Simulation summary

a dielectric-dependent hybrid+SOC gives the SrZrxHf1−xO3 (x = 0.75)/SrZrO3 heterojunction (substrate: SrZrO3(001)) (remark: this method failed a lab check: barrier for electrons) an electron barrier from the first layer into the second of -0.099 eV.
r²SCAN+rVV10 predicts that Ni2Ge (100) deposited on HfTe5 (010) has a work of separation of 0.84 J/m², a shortest distance across of 2.42 Å and a contact potential of 0.19 eV.
r²SCAN+rVV10 gives Cd (0001) on a Mg-terminated KMgF3 (001) substrate (remark: this method failed a lab check: a work of adhesion's change between two substrates) a work of separation of 0.37 J/m², a work of adhesion (at most twice the metal's surface energy) of 0.37 J/m² and a contact angle of 102 degrees.
DFT (r2SCAN) predicts that interfacial tellurium impurity on silicon lattice sites, CoSi2(001) on Si(001), sevenfold interface (at a coverage of 1.69 × 10¹⁴ atoms cm⁻²) (remark: a lone dopant may differ; an idealized interface; this method failed its lab check) has a shift of the electron barrier (doped less clean) of -0.09 eV.
r²SCAN with HSE06 band edges gives the TaY/HfO2 interface (remark: a learned potential made the glass; doubtful) a hole barrier of 4.562 eV.
r²SCAN+rVV10 with HSE06 band edges gives Pm-3m Ni3Ge(111) on P41212 TeO2(101) (remark: this method failed a lab check: a barrier's change between two metals on one substrate) an electron barrier of 1.66 eV and a hole barrier of 2.47 eV.
r²SCAN+rVV10 with HSE06 band edges gives P-4m2 InGaAs2(100) [zincblende (110)] on P-4m2 AlGaAs2(112) [zincblende (110)], fit 4 (remark: not checked against measurements) a valence offset (film less substrate) of 0.42 eV and a conduction offset (film less substrate) of -0.77 eV.
r²SCAN+rVV10 gives AlAs (110) deposited on KAuO2 (010) a work of separation of 0.24 J/m², a shortest distance across of 3.28 Å and an interface dipole of 1.20 eV.